| Formula | Space group | Functional | Remark | Alloy formation enthalpy from the P42nm parent compounds MgB2H8 and CdB2H8 [meV/atom] |
|---|---|---|---|---|
| MgCdB4H16 | Cmm2 | DFT (LDA) | doubtful: it includes the strain energy of another functional's geometry | 0.472 |